Computed values

Mg3CdS4 (P-43m, No. 215) by r2SCAN => formation energy -1.4 eV atom⁻¹
(101) LiZnAsSe4 surface (I-4, No. 82) by r2SCAN (remark: perhaps lowered by a distortion) => surface formation energy 0.3 J/m2
(110) chlorine pentafluoride surface (Cmc21, No. 36) by r2SCAN => surface formation energy 0.0 J/m2
inverse spinel nickel aluminate (P4122, No. 91) by r2SCAN => formation energy -2.7 eV atom⁻¹; vs experiment: NiAl2O4 (Fd-3m): formation enthalpy -1915.9 kJ/mol (298 K)